Simulation summary

Hf₂MoSb (space group P4/mmm) by rVV10 → mean atomic volume 20.5 Å3/atom